First-principles data

According to BEEF-vdW, Zr at the Hf position (9-fold site) in monoclinic Hf3CuGa3 in C2/m, no. 12 (1 in 18) has a DOS near EF (about ±0.4 eV) of 0.579 states/eV per atom. According to HSE12s, the neutral P vacancy (9-fold site) in monoclinic Sc3Ni4P4 in C2/m, no. 12 (33-atom cell) has a DOS near EF (about ±0.4 eV) of 0.295 states/eV per atom. According to r²SCAN, Sc7BiTe2Se2 in P1 (close pair) has a DOS near EF (about ±0.4 eV) of 0.807 states/eV per atom. At the PBEsol level, a sheet of ZrSnTeS3 shows a DOS near EF (about ±0.4 eV) of 0.181 states/eV per atom. According to r²SCAN, famatinite Cu3SbS4 in I-42m has a DOS near EF (about ±0.4 eV) of 0.239 states/eV per atom. At the r2SCAN+rVV10 level, monoclinic RhCuSe4 in P2/m, no. 10 shows a DOS near EF (about ±0.4 eV) of 0.229 states/eV per atom. According to r²SCAN, As at the Sb position in hexagonal Zr6IrSb2 in P-62m, no. 189 (16.7% As) has a DOS near EF (about ±0.4 eV) of 0.726 states/eV per atom. According to SG4, rhombohedral ordered Pd4Ga3Sn0.5Ge0.5 in R3, no. 146 has a DOS near EF (about ±0.4 eV) of 0.219 states/eV per atom. According to r2SCAN+rVV10, Al at the Zn position in tetragonal PtAu2Zn in P4mm, no. 99 (1 in 8) has a DOS near EF (about ±0.4 eV) of 0.292 states/eV per atom. According to LDA, Mo substituting for Ta in TaIrSi in Pnma (1 in 8) has a DOS near EF (about ±0.4 eV) of 0.382 states/eV per atom. According to rev-vdW-DF2, Sc4ZnPt7 in Imm2 (middle pair) has a DOS near EF (about ±0.4 eV) of 0.327 states/eV per atom. At the PBEsol level, monoclinic MgRhZn in Pm, no. 6 shows a DOS near EF (about ±0.4 eV) of 0.271 states/eV per atom. According to HISS, tetragonal In4BiTe3 in I4/mmm, no. 139 has a DOS near EF (about ±0.4 eV) of 0.308 states/eV per atom. According to PBEsol, Ru at the Co position (site 2 of 2) in orthorhombic Co2Si in Pnma, no. 62 (1 in 16) has a DOS near EF (about ±0.4 eV) of 0.996 states/eV per atom, a spin polarization near EF of -3.05 %, a net spin magnetisation per cell of 2.362 μB and a largest local magnetic moment (spin contribution) of 0.259 μB. According to PBEsol, W at the Cr position in orthorhombic VCr2AlB4 in Pmmm, no. 47 (1 in 8) has a DOS near EF (about ±0.4 eV) of 0.378 states/eV per atom. According to rVV10, P at the S position (4-fold site) in triclinic Sc3S4 in P-1, no. 2 (1 in 16) has a DOS near EF (about ±0.4 eV) of 0.284 states/eV per atom. At the r²SCAN level, Zn at the Ni position in rhombohedral Ni3C (1 in 24) shows a DOS near EF (about ±0.4 eV) of 0.548 states/eV per atom. According to MVS, orthorhombic HfZr2Ru3Ge2Si in Amm2, no. 38 has a DOS near EF (about ±0.4 eV) of 0.431 states/eV per atom. According to HSEsol, rhombohedral NaMo6Se8 in R-3, no. 148 has a DOS near EF (about ±0.4 eV) of 0.350 states/eV per atom. At the HSE06 level, a neutral Ni-on-Ge antisite (9-fold site) in Hf2TiNi4Ge4 in Immm (33-atom cell) shows a DOS near EF (about ±0.4 eV) of 0.325 states/eV per atom. At the r²SCAN level, hexagonal HfNbRh6 in P-6m2, no. 187 shows a DOS near EF (about ±0.4 eV) of 0.787 states/eV per atom. At the HSE06 level, NbW3S3Se5 in P3m1 shows a DOS near EF (about ±0.4 eV) of 0.215 states/eV per atom. According to MS-PBEl, Y substituting for Ba in BaPtGa2 in R-3m (1 in 8) has a DOS near EF (about ±0.4 eV) of 0.631 states/eV per atom. At the r²SCAN level, the neutral Cr vacancy in tetragonal CrPt2Pd in P4/mmm, no. 123 (32-atom cell) shows a DOS near EF (about ±0.4 eV) of 1.177 states/eV per atom, a spin polarization near EF of 36.53 %, a net spin magnetisation per cell of 20.36 μB and a largest local magnetic moment (spin contribution) of 3.333 μB.